First-principles data

Crystal & Symmetry & System & Functional & Calculated band gap [eV] \\
\hline
AlScGe(010) surface & Cmcm & 9.8-Å-thick slab & GGA-PBEsol & 0.0 \\
ZrCl & P$\bar{3}$m1 & two-dimensional structure, layer count 3 & HSE03 & 0.0 \\
HfFe$_{2}$F$_{8}$ & I$\bar{4}$2m & - & HSE & 4.0 \\
NbCaB$_{4}$ & - & (11$\bar{2}$0) slab, roughly 8 Å in thickness, outermost Ca sites occupied by Sr & HSE & 0.0 \\
Fe4Ni5 & I4/mmm & - & HISS & 0.0 \\
Nb2CSTe & P3m1 & sheet, 1 layer & HSE06+D3(BJ) & 0.0 \\
Cd4ZnSTe4 & R3m & - & HSE & 1.2 \\
Pd$_{4}$TaMg$_{3}$(110) surface & P4/mmm & 6.2-Å-thick slab & HSE12s & 0.0 \\